r2SCAN+SOC run on Y5Rh2Ag (Fmmm), Cu substituting for Ag, 1 in 4 finished: density of states within about 0.4 eV of the Fermi level = 0.846 states/eV per atom
PBEsol run on tantalum aluminum sulfide Ta4AlS8 (F-43m), Ta-site vanadium, 25% V doping finished: density of states within about 0.4 eV of the Fermi level = 0.467 states/eV per atom